Computed values

According to r²SCAN, La2Ir4AgGe3 (P-4m2) has a mean Bader basin volume (La) of 20.2 Å³, a mean Bader basin volume (Ir) of 22.1 Å³, a mean Bader basin volume (Ag) of 17.0 Å³ and a mean Bader basin volume (Ge) of 15.0 Å³.